Computed values

We ran DFT (r2SCAN) on Y2CoRhAl (Imm2) (remark: The state that began with all its spins parallel has lost its moments, and lies 25 meV per spin above this order in r2SCAN, which is far less than parallel spins do in the model. So its spins don't follow the model, and none of these values can be relied on) and found that its AFM ordering temperature (T_N) is 176 K, its mean-field ordering temperature is 324 K, its energy span of the magnon dispersion is 204 meV and its speed of the fastest magnons is 110 km s⁻¹.
When AuIrNi2 (P4/mmm) is calculated with DFT (r2SCAN), the AFM ordering temperature (T_N) is 304 K and the speed of the fastest magnons is 16 km s⁻¹.